First-principles data

## Cl at the Σ13(510)[001] symmetric tilt GB in bcc Mo, substituting for Mo, 1.32 solute atoms per nm²
r2SCAN + Landauer transport results
remark: this method missed its lab check on pure metals' clean boundaries; may not be converged
segregation-induced change in GB specific resistance: 0.172 fΩ m²
specific resistance (resistance × area): 0.760 fΩ m²
mean electron reflectance: 48.4 %
G/A (Landauer): 0.6365 ×10¹⁵ S/m²

## N segregated to the Σ75 (3 -4 0)/(2 -11 10) asymmetric grain boundary (52.2°) in fcc Cu, lowest arrangement found, 2.09 solute atoms per nm²
LAK + Landauer transport results
remark: the same calculation in r2SCAN missed its lab check on pure metals' clean boundaries
segregation-induced change in GB specific resistance: 0.215 fΩ m²
specific resistance (resistance × area): 0.417 fΩ m²
mean electron reflectance: 32.7 %
G/A (Landauer): 0.7849 ×10¹⁵ S/m²